First-principles data

Q: What does PBE0 give for GaAlN2 (P3m1)?
A: The computed energy band gap is 5.12 eV.